Calculated properties

- tetragonal BaHI in P4/nmm, #129, carriers: electrons: derived from a calculation of masses (PBEsol's bands fitted to HSE06's, without spin-orbit coupling) limited density-of-states mass of the electrons in HSE06 0.49 mₑ